NbWMo, (010) thin film, thickness t ≈ 9 Å (ordered-cell indices), Co substitution at the outermost Mo sites | GGA-PBE | net magnetization 0.16 Bohr magnetons per atom
AlB$_3$N$_4$(11$\bar{2}$0) surface (P3m1, trigonal), 4.1 Å slab | PET-OMAD-S (machine-learned potential) | surface energy σ 1.59 J m-2